Q: What does r2SCAN+rVV10 give for the band of the Si-Si stretch of SiH3 bonded to Si (mixed with the motion of the slab's own bonds; one mode per cell) at the reacting site after the step SiH4(g) → SiH3* + H* (at an adatom and the nearest rest atom (bare Si and bare Si)) on clean Si(111)-2×2 with adatoms (1.5 nm² cell) (remark: the product may have lower forms)?
A: The ⟨d⟩ of the stretching bonds is 2.343 Å, the bond-parallel Cartesian force constant k∥ between the two bonded atoms is 8.8 eV/Å² and the contribution of the assigned motion to the band is 76 %.